We ran MACE-MPA-0 (machine-learned potential) on Ti6PtSn2 in P-62m (remark: without LO-TO splitting) and found that its highest-frequency Γ mode without LO–TO splitting is 215 cm⁻¹.
When WTiSi2C4 in P3m1 is calculated with DFT (r2SCAN) (remark: without LO-TO splitting), the highest-frequency Γ mode without LO–TO splitting is 859 cm⁻¹.